Computed values

At the r2SCAN level, a (31-2)-oriented Hf2NiGa3 surface (space group Cm) (no spin) shows a surface energy of 1.71 J/m2. At the DD-r²SCANH with spin-orbit coupling level, Ra5Nb4O15 (space group P-3m1) shows an offset of the lowest direct gap above the band gap computed with DD-r²SCANH of 0.04 eV. At the r2SCAN level, a (0001)-oriented Bi3Cd5O12 surface (space group R-3) shows a surface energy of 0.52 J/m2. At the HSE06+D3 level, Mo8ClF47 (space group I4mm) shows a computed E_g of 4.23 eV.